Simulation summary

When the reaction O-H* + B2H6 → O-B2H5* + H2 (first ligand exchange) on α-cristobalite SiO2(101) with 4.9 single silanols per nm² (1.63 nm² cell) is calculated with HSE06-D3(BJ)//r²SCAN+rVV10 (remark: not checked against measurements), the E$_{ads}$ of the unreacted molecule (negative = bound) is -0.32 eV and the energy change from the separated reactants to the separated products, at the energetically preferred site found is -0.81 eV.
We ran r²SCAN+rVV10//rev-vdW-DF2 on the splitting of surface-bound CHC into surface-bound C2 and one hydrogen adatom on the (001) face of beta-Mo$_2$N terminated by molybdenum and nitrogen (remark: the same calculation in rev-vdW-DF2 missed its lab check) and found that its forward barrier E$_a$,fwd, referenced to the adsorbed reactant is 1.01 eV.
When Al substituting for Hf at the 180° domain wall on (010) in ferroelectric orthorhombic (Pca2_1) HfO$_2$ (tetragonal order reversed and polar layers in registry across the DW (local Pbca structure), defect charge -1, site (0, 0, 0) of the nonpolar reference cell, 1 defect/53 Å² of DW, DW propagation by O displacement across the cation plane) is calculated with HSE06 on r²SCAN+rVV10 geometries (remark: not checked against measurements; uncorrected for its images' field, which can attract the wall), the barrier to the wall stepping through the defect in the more favourable direction is 0.755 eV, the harder-direction activation barrier for a domain-wall step across the defect is 1.014 eV, the ΔE$_{barrier}$ for the DW to pass the defect, overall, easier direction is 1.207 eV and the overall energy barrier for the domain wall to pass the defect, harder direction is 1.212 eV.
When Si(nPr)Cl3 adsorbed on Mo(110), with half a layer of O in threefold hollows (2×1) (molecular adsorbate, areal density 0.89 nm⁻²) is calculated with vdW-DF2 (remark: not checked against measurements; at best metastable, as a reacted form is lower in r2SCAN+rVV10), the energy of adsorption, negative when adsorption is favorable is -0.66 eV.
We ran RPBE on rescaled r²SCAN geometries on iridium monosilicide (IrSi) (space group Pnma, orthorhombic) and found that its DOS_bulk(E$_F$) is 0.371 states/(eV atom).
We ran r2SCAN on an In atom (bonded to 6 O at 2.12 to 2.41 Å) in amorphous ternary oxide containing indium and zinc in a mole ratio of 2 to 1 (quenched, defect-free, sample ID 1) (remark: such values missed their lab check, which had only other elements; a learned potential made the glass) and found that its ¹¹⁵In quadrupolar coupling constant C_Q is -193 MHz and its quadrupolar asymmetry parameter η$_Q$ is 0.29.
When tungsten cluster (n = 3) on a monolayer WS$_2$ support (not reacted with the substrate) is calculated with r²SCAN+rVV10 (remark: this method missed its lab check; rests on an intact structure that is metastable against reacting with the surface; the flat form isn't level), the energy of the heaped or upright form less the flat-lying form is 0.08 eV.
When an In atom (neighbours O at 2.06, 2.10, 2.15, 2.18 and 2.21 Å; nearest metal Zn at 3.07 Å; 4.63 Å from the defect) at an O vacancy holding one H (charge 0; as H on metal; the missing O was bonded to 2 In and 2 Zn; nearest metals Zn at 1.9 Å, In at 2.0 Å, Zn at 2.0 Å, In at 2.5 Å and In at 3.5 Å) in amorphous InGaZnO_x (In/Ga/Zn molar ratio 2/1/3) is calculated with HSE06 on r²SCAN geometries (remark: not checked against measurements; a learned potential made the glass; it may ionize in a larger cell; this method's Ga and In couplings were 30 to 70% too small in two measured radicals; the isotropic part lacks core polarization; this form is never the stable one in HSE06), the isotropic hyperfine interaction with the indium-115 nucleus is 90.0 MHz, the ¹¹⁵In hyperfine interaction along the principal axis of weakest coupling is 89.0 MHz, the middle eigenvalue of the In-115 hyperfine matrix (ordered by magnitude) is 89.0 MHz and the ¹¹⁵In HFCC (largest-magnitude principal component) is 92.0 MHz.
When surface decomposition of SiCl$_3$F* to SiCl$_3$* + F* on the Si termination of Mo$_5$Si$_3$(110) is calculated with optB88-vdW//rev-vdW-DF2 (remark: the same calculation in rev-vdW-DF2 missed its lab check), the forward barrier E$_a$,fwd, referenced to the adsorbed reactant is 0.87 eV and the energy of the activated complex relative to the reactant in the gas phase is 0.38 eV.
We ran r²SCAN+rVV10 on calcium- and niobium-codoped wurtzite GaN, with 33.3% and 16.7% of cation sites occupied, respectively (single-domain, fully relaxed Ga$_{24}$Ca$_{16}$Nb$_8$N$_{48}$ supercell, one special quasi-random structure) (remark: not checked against measurements; functionals disagree widely) and found that its piezoelectric constant e$_{33}$ is 1.24 C m⁻².
We ran r2SCAN on lead incorporated on the hafnium sublattice (Pb$_{Hf}$) in ordered Hf$_{0.5}$Zr$_{0.5}$O$_2$ (space group Cmmm, orthorhombic) and found that its minimum Pb–O interatomic distance in charge state 0 is 2.13 Å and its Pb dopant offset from the lattice site at q = 0 is 0.00 Å.
We ran r²SCAN on HSE06 geometries on arsenic incorporated on the aluminum sublattice (As$_{Al}$) in aluminum nitride (AlN) (charge -3, spin 1/2, about C1 symmetry, nucleus: Al with 4 N at 1.87 to 1.95 Å and 1 As at 2.52 Å, 2.52 Å from the atom with the most spin) (remark: this charge is never the stable one; the isotropic part lacks core polarization) and found that its ²⁷Al Fermi contact coupling A$_{iso}$ is 31.6 MHz and its ²⁷Al dipolar hyperfine coupling b (A$_∥$ = a$_{iso}$ + 2b) is 8.95 MHz.
When calcium incorporated on the aluminum sublattice (Ca$_{Al}$) in sapphire (alumina) (net spin moment: 1 μB for charge 0, 0 μB for charge -1) is calculated with r2SCAN, the total mass-weighted distortion ΔQ (0/-1) is 1.05 amu^½ Å and the max. atomic displacement, 0/-1 is 0.09 Å.
When nickel (Ni) (space group Fm$\bar{3}$m, cubic) ([110] tensile deformation with full transverse and shear relaxation) is calculated with RPBE, the σ$_{true}$ (tension, ε = 10%) is 9.02 GPa and the σ$_{true}$ (tension, ε = 12.5%) is 7.67 GPa.
We ran r2SCAN on interstitial H in wurtzite ZnO (space group P63mc) (charge +1, C3v symmetry, atom: the defect's H, with 1 O as neighbours) and found that its highest local vibrational mode (LVM) frequency with only this atom allowed to move is 3591 cm⁻¹, its single-atom vibrational frequency along the axis of intermediate stiffness with all other atoms frozen is 580 cm⁻¹ and its Einstein wavenumber along the softest principal axis (all other atoms fixed) is 573 cm⁻¹.
When the entrance-channel complex for gas-phase MoOF$_4$ + SiF(OH)(OSiH$_3$)$_2$ → MoO(OSiF(OSiH$_3$)$_2$)F$_3$ + HF (singlet; second reactant: a molecular model of a silanol beside a fluoride; surface modeled: silica) is calculated with ωB97X-D3(BJ), the ΔS(298 K, 1 bar) relative to separated reactants is -186.2 J/(mol K) and the total Hirshfeld charge of the reactant 1 fragment is -0.06 e.
We ran transition-state theory on ωB97M(2)//PBE0-D3(BJ) on the gas-phase reaction Ta(NEt)(OtBu)3 → Ta(NEt)(OH)(OtBu)2 + Me2C=CH2 (remark: not checked against measurements) and found that its common logarithm of the unimolecular rate coefficient in the high-pressure limit (s⁻¹), 200 °C is -12.9, its common logarithm of the unimolecular rate coefficient in the high-pressure limit (s⁻¹), 300 °C is -8.2 and its common logarithm of the unimolecular rate coefficient in the high-pressure limit (s⁻¹), 400 °C is -4.9.
When Be on Si's site in 4H-SiC (space group P63mc) (on the hexagonal site of Si, net spin 1 μB at charge -1 and 0 μB at charge -2) is calculated with DD-r²SCAN (remark: such values missed their lab check), the E(q = -1, R$_{eq}$ of q = -2) − E(q = -1, R$_{eq}$ of q = -1) is 0.55 eV, the Huang–Rhys factor on the q = -1 potential energy surface, starting from the q = -2 structure is 9.2, the effective phonon frequency ħΩ for charge state -1 in the -1/-2 configuration coordinate diagram is 54 meV, the E(q = -2, R$_{eq}$ of q = -1) − E(q = -2, R$_{eq}$ of q = -2) is 0.79 eV, the Huang–Rhys factor on the q = -2 potential energy surface, starting from the q = -1 structure is 10 and the effective phonon frequency ħΩ for charge state -2 in the -1/-2 configuration coordinate diagram is 74 meV.
We ran ωB97M-V//ωB97X-D3(BJ) on gaseous CrO2Cl(NH2) (name: amidochlorodioxochromium) and found that its E(cation, optimized) − E(cation, neutral geometry) is -0.41 eV and its anion relaxation energy (E$_{relaxed}$ − E$_{neutral}$ geometry) is -0.63 eV.
When BN (space group P63/mmc) (layered hexagonal structure, in tension along [0001], other stresses relaxed) is calculated with r²SCAN+rVV10, the deformation energy ΔE at 1% strain in tension is 0.1 meV per atom, the deformation energy ΔE at 2.5% strain in tension is 0.6 meV per atom, the deformation energy ΔE at 5% strain in tension is 2.1 meV per atom, the deformation energy ΔE at 7.5% strain in tension is 4.3 meV per atom, the deformation energy ΔE at 10% strain in tension is 6.9 meV per atom and the deformation energy ΔE at 12.5% strain in tension is 9.8 meV per atom.
When CO adlayer on Si-terminated CoSi$_2$(111) (supercell area of 1.12 nm²) is calculated with r²SCAN+rVV10//rev-vdW-DF2 (remark: not checked against measurements), the ΔE$_{ads}$ per adsorbate (mean, 0.9 nm^-2, negative = exothermic) is -1.75 eV, the ΔE$_{ads}$ per adsorbate (mean, 3.6 nm^-2, negative = exothermic) is -1.58 eV, the ΔE$_{ads}$ per adsorbate (mean, 5.4 nm^-2, negative = exothermic) is -1.38 eV, the ΔE$_{ads}$ per adsorbate (mean, 8.1 nm^-2, negative = exothermic) is -1.12 eV, the ΔE$_{ads}$ per adsorbate (mean, 9.9 nm^-2, negative = exothermic) is -1.02 eV and the ΔE$_{ads}$ per adsorbate (mean, 11.7 nm^-2, negative = exothermic) is -0.93 eV.
When an O atom (bonded to 2 Ga and 1 Zn at 1.83 to 2.00 Å) in low-density a-InGaZnO$_4$ (ρ = 5.53 g/cm³) (quenched, defect-free, sample ID 8) is calculated with LAK on r²SCAN geometries (remark: such values missed their lab check; a learned potential made the glass), the ¹⁷O quadrupole coupling constant (C_Q) is 4.89 MHz.
We ran r²SCAN+rVV10 on wurtzite ZnO with Cd on 50% of the cation sites (stress-free, one quasi-random Zn24Cd24O48 cell, single domain) (remark: not checked against measurements; the gap is narrow, which makes responses unsure) and found that its elastic constant C$_{11}$ is 164 GPa, its elastic constant C$_{12}$ is 118 GPa, its elastic constant C$_{13}$ is 106 GPa, its elastic constant C$_{33}$ is 146 GPa and its elastic constant C$_{44}$ is 24 GPa.
When a 4-atom nickel nucleus on the clean MgO(100) surface (lowest-energy geometry found, no chemical reaction with the support) is calculated with HSE06+D3(BJ)//r²SCAN+rVV10 (remark: the same calculation in r2SCAN+rVV10 missed its lab check; the program warned about an electronic state), the energy per atom to break the cluster up completely into isolated adatoms on the surface is 0.87 eV.
We ran r2SCAN on an O vacancy with added H near the interface of amorphous SiO2 on amorphous InGaZnO4 (model 2) (0.5 Å into the amorphous InGaZnO4 from interface 1) (remark: one site in one model; one charge is only metastable; the passivant doesn't stay bonded at the defect; includes a wider rearrangement of the stack; the same calculation in HSE06 missed its lab check) and found that its thermodynamic transition level ε(+3/+1) relative to the valence band maximum of amorphous InGaZnO$_4$ is 1.52 eV.
We ran ωB97M-V//ωB97X-D3(BJ) on cleavage of the S(O)H$_2$–O bond in gas-phase SO$_2$H$_2$ (remark: not checked against measurements) and found that its BDE at 0 K is 4.29 eV.
When silver (Ag) (J ∥ [1$\bar{1}$0] on (110), single crystal, Fuchs-Sondheimer-type diffuse surfaces with p = 0) is calculated with r²SCAN + a Boltzmann size-effect model (remark: not checked against measurements), the square-wire resistivity at 295 K and 5 nm linewidth is 13.8 μΩ·cm, the square-wire resistivity at 295 K and 10 nm linewidth is 8.16 μΩ·cm and the square-wire resistivity at 295 K and 20 nm linewidth is 5.17 μΩ·cm.
We ran harmonic transition-state theory on r²SCAN+rVV10//rev-vdW-DF2 on the bimolecular surface reaction of Zn(C₂H₅) and RuF₅ adsorbates to Zn(C₂H₅)F and RuF₄ adsorbates on the (0001) face of ruthenium (remark: the same calculation in rev-vdW-DF2 missed its lab check on barriers; further bonds break past the saddle) and found that its log10 of the forward rate constant in site⁻¹ s⁻¹ at 200 °C and unit coverages is 12.3, its log10 of the forward rate constant in site⁻¹ s⁻¹ at 300 °C and unit coverages is 12.3, its log10 of the forward rate constant in site⁻¹ s⁻¹ at 400 °C and unit coverages is 12.3 and its log10(k$_{rev}$/s⁻¹) at 300 °C, per site at unit coverages is 8.2.
When the gas-phase dissociative ionization e⁻ + Si(NMe2)3(OMe) → Si(NMe2)3 + OCH3⁺ (rearranged) + 2 e⁻ is calculated with B2GP-PLYP-D3(BJ)//ωB97X-D3(BJ) (remark: not checked against measurements), the 0 K thermochemical threshold energy is 12.35 eV.
When an unsupported (111) nanosheet comprising 8 cationic layers of orthorhombic Pca21-HfO$_2$ (polar axis ∥ c, H$_2$O adsorbed on both sides (4 per side per 45 Å² cell), the positive side losing 1 H⁺ per cell to the negative side) is calculated with one-shot HSE06 on r²SCAN+rVV10 orbitals and geometries (remark: not checked against measurements; the lowest empty level may be a vacuum state; some molecules are loosely bound and turn easily; sensitive to the arrangement of H; the k-mesh can miss a band edge), the χ (P⁺ surface) is 1.74 eV, the depth of the conduction band minimum below the vacuum level of the negative polar face is 0.55 eV and the calculated VBM–CBM gap (counting any surface states) is 5.20 eV.
When the aqueous cleavage of the Si-N bond of Si(OH)3-N(SiH3)2 (a cluster model of silicon nitride) by NH2O⁻ (3 further explicit waters, etchant at 1 mol/L, associative path) is calculated with ωB97M-V/SMD//B3LYP-D4 (remark: this method missed its lab check), the reactant complex (RC) electronic energy relative to infinitely separated reactants is -97.1 kJ/mol, the E$_{el}$(TS1, Si-O formation) − E$_{el}$(separated reactants) is -64.7 kJ/mol, the ΔE$_{el}$(separated reactants → intermediate adduct) is -86.5 kJ/mol, the ΔE(TS2, Si–N cleavage) relative to separated reactants is -34.6 kJ/mol and the product complex (PC) electronic energy relative to infinitely separated reactants is -104.4 kJ/mol.
We ran r²SCAN+rVV10 on gadolinium-doped wurtzite Al$_{0.83}$Sc$_{0.17}$N (12.5% of cation sites) (cell relaxed to zero stress, single Al$_{34}$Sc$_8$Gd$_6$N$_{48}$ SQS, all units switched together via the layered hexagonal phase) and found that its half the switched polarization along c is 111.6 μC/cm2, its mean displacement of the anion sublattice relative to the cation sublattice is 1.099 Å and its path-averaged dynamical charge of the anion is -3.00 e.